Calculated properties

At the r2SCAN+rVV10 level, a wurtzite Al0.67Sc0.33N(0001) film sandwiched between two Mo(110) electrodes under short-circuit boundary conditions (8 cation planes thick, ordered alloy with zigzag chains of the rarer cation, bcc Mo strained to fit the film, single domain, with In in place of all the outermost cations at its top interface, polarized away from the top interface) (remark: not checked against measurements; an interface reacted) shows an out-of-plane polarization in the film's middle as a share of the bulk's of 98 %.